[r2SCAN with half a core hole] a-InGaZnO4 cooled at a rate of 270 × 10¹² K/s, O atom (of a hydroxyl; neighbours Zn at 2.09 Å (which has 4 O), In at 2.18 Å (5 O), In at 2.23 Å (5 O); H at 1.027 Å; 1.03 Å from the defect) at interstitial H (charge +1; as a hydroxyl; nearest metals In at 2.4 Å, In at 2.6 Å, Zn at 2.8 Å, Zn at 2.8 Å and Ga at 2.8 Å), 1 eV smearing, energy calibration from the experimental ZnO peak position (remark: not checked against measurements; a learned potential made the glass): peak cross-section of the O K-edge absorption (1st of 4 peaks) = 0.77 Mb, peak cross-section of the O K-edge absorption (2nd of 4 peaks) = 0.89 Mb, peak cross-section of the O K-edge absorption (3rd of 4 peaks) = 1.22 Mb, peak cross-section of the O K-edge absorption (4th of 4 peaks) = 0.57 Mb
[r2SCAN with a full core hole] amorphous In-Zn oxide (In:Zn = 1:1), O atom (neighbours Zn at 1.93 Å (which has 4 O), Zn at 1.94 Å (4 O), Zn at 1.97 Å (4 O)), defect-free, quenched sample 1, 1 eV broadening, energy scale calibrated to ZnO's measured peak (remark: not checked against measurements; a learned potential made the glass): peak cross-section of the O K-edge absorption (1st of 2 peaks) = 1.12 Mb, peak cross-section of the O K-edge absorption (2nd of 2 peaks) = 0.53 Mb
[r2SCAN with half a core hole] amorphous indium gallium oxide with an atomic In:Ga ratio of 1:1, O atom (neighbours Ga at 1.84 Å (which has 4 O), In at 2.08 Å (5 O), In at 2.10 Å (5 O)), defect-free, melt-quenched sample 3, broadened by 1 eV, energy scale aligned to the experimental peak of ZnO (remark: not checked against measurements; a learned potential made the glass): peak cross-section of the O K-edge absorption (1st of 3 peaks) = 0.75 Mb, peak cross-section of the O K-edge absorption (2nd of 3 peaks) = 1.10 Mb, peak cross-section of the O K-edge absorption (3rd of 3 peaks) = 0.43 Mb
[r2SCAN with a full core hole] amorphous oxide with a metal composition of In:Ga:Zn = 4:2:3, O atom (neighbours Ga at 1.83 Å (which has 4 O), In at 2.11 Å (5 O), In at 2.14 Å (5 O)), defect-free, melt-quenched sample 2, broadened by 1 eV, energy scale aligned to the experimental peak of ZnO (remark: not checked against measurements; a learned potential made the glass): peak cross-section of the O K-edge absorption (1st of 2 peaks) = 0.88 Mb, peak cross-section of the O K-edge absorption (2nd of 2 peaks) = 0.85 Mb
[r2SCAN with a full core hole] amorphous In-Ga-Zn oxide (In:Ga:Zn = 1:3:6), O atom (neighbours Zn at 1.86 Å (which has 3 O), Ga at 1.89 Å (4 O), Zn at 1.95 Å (3 O), Zn at 2.17 Å (3 O); 2.7 Å from the defect) at an O vacancy (charge 0; the missing O was bonded to 1 Ga and 2 Zn; nearest metals Zn at 1.6 Å, Ga at 1.6 Å, Zn at 2.2 Å, Zn at 2.6 Å and Ga at 3.3 Å), 1 eV broadening, energy scale calibrated to ZnO's measured peak (remark: not checked against measurements; a learned potential made the glass): peak cross-section of the O K-edge absorption (1st of 2 peaks) = 1.22 Mb, peak cross-section of the O K-edge absorption (2nd of 2 peaks) = 0.72 Mb
[r2SCAN with a full core hole] amorphous oxide with a metal composition of In:Ga:Zn = 3:1:1, O atom (neighbours Ga at 1.86 Å (which has 4 O), In at 2.09 Å (5 O), In at 2.17 Å (6 O), In at 2.60 Å (6 O)), defect-free, melt-quenched sample 3, broadened by 1 eV, energy scale aligned to the experimental peak of ZnO (remark: not checked against measurements; a learned potential made the glass): peak cross-section of the O K-edge absorption (1st of 3 peaks) = 0.80 Mb, peak cross-section of the O K-edge absorption (2nd of 3 peaks) = 1.01 Mb, peak cross-section of the O K-edge absorption (3rd of 3 peaks) = 0.34 Mb
[r2SCAN with half a core hole] am-Ga2O3, O atom (neighbours Ga at 1.85 Å (which has 4 O), Ga at 1.89 Å (5 O), Ga at 2.04 Å (5 O); 2.37 Å from the defect) at an O vacancy (charge +2; the missing O was bonded to 3 Ga; nearest metals Ga at 2.1 Å, Ga at 2.1 Å, Ga at 2.3 Å, Ga at 2.7 Å and Ga at 3.1 Å), 1 eV smearing, energy calibration from the experimental ZnO peak position (remark: not checked against measurements; a learned potential made the glass): peak cross-section of the O K-edge absorption (1st of 2 peaks) = 1.18 Mb, peak cross-section of the O K-edge absorption (2nd of 2 peaks) = 0.98 Mb
[LAK with a full core hole on r2SCAN geometries] amorphous In-Ga-Zn oxide (In:Ga:Zn = 10:1:1), O atom (neighbours Ga at 1.92 Å (which has 5 O), In at 2.05 Å (5 O), In at 2.13 Å (5 O)), defect-free, quenched sample 2, 1 eV broadening, energy scale calibrated to ZnO's measured peak (remark: not checked against measurements; a learned potential made the glass): peak cross-section of the O K-edge absorption (1st of 4 peaks) = 0.96 Mb, peak cross-section of the O K-edge absorption (2nd of 4 peaks) = 0.72 Mb, peak cross-section of the O K-edge absorption (3rd of 4 peaks) = 0.57 Mb, peak cross-section of the O K-edge absorption (4th of 4 peaks) = 0.42 Mb
[r2SCAN with a full core hole] amorphous oxide with a metal composition of In:Ga:Zn = 1:1:4, O atom (neighbours Zn at 1.94 Å (which has 4 O), Zn at 1.97 Å (4 O), Zn at 2.13 Å (4 O), In at 2.13 Å (6 O)), defect-free, melt-quenched sample 1, broadened by 1 eV, energy scale aligned to the experimental peak of ZnO (remark: not checked against measurements; a learned potential made the glass): peak cross-section of the O K-edge absorption (1st of 3 peaks) = 1.00 Mb, peak cross-section of the O K-edge absorption (2nd of 3 peaks) = 0.91 Mb, peak cross-section of the O K-edge absorption (3rd of 3 peaks) = 0.45 Mb
[r2SCAN with a full core hole] amorphous oxide with a metal composition of In:Ga:Zn = 4:1:1, O atom (neighbours In at 2.04 Å (which has 5 O), In at 2.08 Å (5 O), In at 2.11 Å (5 O)), defect-free, melt-quenched sample 2, broadened by 1 eV, energy scale aligned to the experimental peak of ZnO (remark: not checked against measurements; a learned potential made the glass): peak cross-section of the O K-edge absorption (1st of 4 peaks) = 0.85 Mb, peak cross-section of the O K-edge absorption (2nd of 4 peaks) = 0.86 Mb, peak cross-section of the O K-edge absorption (3rd of 4 peaks) = 0.45 Mb, peak cross-section of the O K-edge absorption (4th of 4 peaks) = 0.43 Mb
[r2SCAN with a full core hole] amorphous In-Ga-Zn oxide (In:Ga:Zn = 5:1:3), O atom (neighbours Ga at 1.82 Å (which has 4 O), Ga at 1.87 Å (3 O), Zn at 2.04 Å (5 O); 3.13 Å from the defect) at an O vacancy (charge 0; the missing O was bonded to 1 Ga and 2 Zn; nearest metals Ga at 1.6 Å, Zn at 1.7 Å, Zn at 1.8 Å, In at 3.0 Å and Ga at 3.4 Å), 1 eV broadening, energy scale calibrated to ZnO's measured peak (remark: not checked against measurements; a learned potential made the glass): peak cross-section of the O K-edge absorption (1st of 2 peaks) = 1.34 Mb, peak cross-section of the O K-edge absorption (2nd of 2 peaks) = 0.52 Mb
[r2SCAN with half a core hole] amorphous oxide with a metal composition of In:Ga:Zn = 1:2:1, O atom (neighbours Ga at 1.81 Å (which has 4 O), In at 2.10 Å (5 O), In at 2.19 Å (6 O); 2.87 Å from the defect) at an O vacancy (charge +2; the missing O was bonded to 1 In, 1 Ga and 1 Zn; nearest metals Zn at 2.1 Å, Ga at 2.7 Å, In at 2.9 Å, Zn at 3.4 Å and Ga at 3.5 Å), 1 eV smearing, energy calibration from the experimental ZnO peak position (remark: not checked against measurements; a learned potential made the glass; includes a lasting rearrangement of the glass): peak cross-section of the O K-edge absorption (1st of 3 peaks) = 1.07 Mb, peak cross-section of the O K-edge absorption (2nd of 3 peaks) = 1.13 Mb, peak cross-section of the O K-edge absorption (3rd of 3 peaks) = 0.43 Mb
[r2SCAN with half a core hole] amorphous In-Ga-Zn oxide (In:Ga:Zn = 2:2:1), O atom (neighbours Zn at 1.95 Å (which has 4 O), In at 2.11 Å (5 O), In at 2.16 Å (6 O), In at 2.24 Å (6 O)), defect-free, quenched sample 3, 1 eV broadening, energy scale calibrated to ZnO's measured peak (remark: not checked against measurements; a learned potential made the glass): peak cross-section of the O K-edge absorption (1st of 4 peaks) = 1.06 Mb, peak cross-section of the O K-edge absorption (2nd of 4 peaks) = 1.03 Mb, peak cross-section of the O K-edge absorption (3rd of 4 peaks) = 0.92 Mb, peak cross-section of the O K-edge absorption (4th of 4 peaks) = 0.52 Mb
[LAK with a full core hole on r2SCAN geometries] amorphous oxide with a metal composition of In:Ga:Zn = 2:1:1, O atom (neighbours Ga at 1.89 Å (which has 5 O), Ga at 1.94 Å (5 O), In at 2.05 Å (6 O)), defect-free, melt-quenched sample 4, broadened by 1 eV, energy scale aligned to the experimental peak of ZnO (remark: not checked against measurements; a learned potential made the glass): peak cross-section of the O K-edge absorption (1st of 3 peaks) = 0.83 Mb, peak cross-section of the O K-edge absorption (2nd of 3 peaks) = 0.85 Mb, peak cross-section of the O K-edge absorption (3rd of 3 peaks) = 0.46 Mb
[LAK with a full core hole on r2SCAN geometries] amorphous indium zinc oxide with an atomic In:Zn ratio of 1:3, O atom (neighbours Zn at 1.87 Å (which has 3 O), Zn at 2.06 Å (5 O), In at 2.09 Å (5 O), Zn at 2.13 Å (5 O); 2.45 Å from the defect) at an O vacancy (charge +2; the missing O was bonded to 1 In and 3 Zn; nearest metals Zn at 2.0 Å, Zn at 2.3 Å, In at 2.6 Å, Zn at 2.7 Å and Zn at 3.3 Å), 1 eV smearing, energy calibration from the experimental ZnO peak position (remark: not checked against measurements; a learned potential made the glass): peak cross-section of the O K-edge absorption (1st of 4 peaks) = 0.97 Mb, peak cross-section of the O K-edge absorption (2nd of 4 peaks) = 0.57 Mb, peak cross-section of the O K-edge absorption (3rd of 4 peaks) = 0.63 Mb, peak cross-section of the O K-edge absorption (4th of 4 peaks) = 0.44 Mb
[LAK with a full core hole on r2SCAN geometries] amorphous In-Ga-Zn oxide (In:Ga:Zn = 1:3:2), O atom (neighbours Ga at 1.87 Å (which has 4 O), Zn at 1.90 Å (4 O), Zn at 1.96 Å (4 O), Zn at 1.98 Å (4 O)), defect-free, quenched sample 1, 1 eV broadening, energy scale calibrated to ZnO's measured peak (remark: not checked against measurements; a learned potential made the glass): peak cross-section of the O K-edge absorption (1st of 2 peaks) = 1.18 Mb, peak cross-section of the O K-edge absorption (2nd of 2 peaks) = 0.65 Mb
[LAK with a full core hole on r2SCAN geometries] amorphous oxide with a metal composition of In:Ga:Zn = 5:1:6, O atom (neighbours Zn at 1.97 Å (which has 4 O), Zn at 1.97 Å (4 O), In at 2.08 Å (5 O), Zn at 2.19 Å (5 O)), defect-free, melt-quenched sample 2, broadened by 1 eV, energy scale aligned to the experimental peak of ZnO (remark: not checked against measurements; a learned potential made the glass): peak cross-section of the O K-edge absorption (1st of 4 peaks) = 0.83 Mb, peak cross-section of the O K-edge absorption (2nd of 4 peaks) = 0.86 Mb, peak cross-section of the O K-edge absorption (3rd of 4 peaks) = 0.51 Mb, peak cross-section of the O K-edge absorption (4th of 4 peaks) = 0.35 Mb
[r2SCAN with a full core hole] amorphous oxide with a metal composition of In:Ga:Zn = 2:1:2, O atom (neighbours Zn at 1.93 Å (which has 4 O), Zn at 1.98 Å (4 O), Zn at 2.00 Å (4 O), In at 2.11 Å (5 O); 2.29 Å from the defect) at an O vacancy (charge +2; the missing O was bonded to 1 Ga and 3 Zn; nearest metals Ga at 1.8 Å, Zn at 2.0 Å, Zn at 2.2 Å, Zn at 2.7 Å and In at 3.6 Å), 1 eV smearing, energy calibration from the experimental ZnO peak position (remark: not checked against measurements; a learned potential made the glass): peak cross-section of the O K-edge absorption (1st of 2 peaks) = 0.72 Mb, peak cross-section of the O K-edge absorption (2nd of 2 peaks) = 1.42 Mb
[r2SCAN with half a core hole] am-In2O3, O atom (neighbours In at 2.18 Å (which has 7 O), In at 2.18 Å (6 O), In at 2.26 Å (5 O), In at 2.28 Å (6 O)), defect-free, melt-quenched sample 2, broadened by 1 eV, energy scale aligned to the experimental peak of ZnO (remark: not checked against measurements; a learned potential made the glass): peak cross-section of the O K-edge absorption (1st of 3 peaks) = 1.13 Mb, peak cross-section of the O K-edge absorption (2nd of 3 peaks) = 1.09 Mb, peak cross-section of the O K-edge absorption (3rd of 3 peaks) = 0.83 Mb
[r2SCAN with a full core hole] amorphous oxide with a metal composition of In:Ga:Zn = 3:1:2, O atom (neighbours Ga at 1.91 Å (which has 4 O), In at 2.14 Å (5 O), In at 2.14 Å (5 O); 2.58 Å from the defect) at an O vacancy (charge +2; the missing O was bonded to 3 In; nearest metals In at 2.1 Å, In at 2.2 Å, In at 2.6 Å, In at 2.7 Å and Zn at 3.6 Å), 1 eV smearing, energy calibration from the experimental ZnO peak position (remark: not checked against measurements; a learned potential made the glass): peak cross-section of the O K-edge absorption (1st of 3 peaks) = 1.32 Mb, peak cross-section of the O K-edge absorption (2nd of 3 peaks) = 0.71 Mb, peak cross-section of the O K-edge absorption (3rd of 3 peaks) = 0.49 Mb
[LAK with a full core hole on r2SCAN geometries] amorphous oxide with a metal composition of In:Ga:Zn = 1:1:2, O atom (of a hydroxyl; neighbours Zn at 2.01 Å (which has 4 O), Zn at 2.08 Å (5 O), In at 2.36 Å (6 O); H at 0.970 Å; 0.97 Å from the defect) at interstitial H (charge +1; as a hydroxyl; nearest metals Zn at 2.4 Å, Zn at 2.6 Å, Zn at 2.9 Å, In at 2.9 Å and In at 3.4 Å), 1 eV smearing, energy calibration from the experimental ZnO peak position (remark: not checked against measurements; a learned potential made the glass): peak cross-section of the O K-edge absorption (1st of 3 peaks) = 1.14 Mb, peak cross-section of the O K-edge absorption (2nd of 3 peaks) = 0.50 Mb, peak cross-section of the O K-edge absorption (3rd of 3 peaks) = 0.48 Mb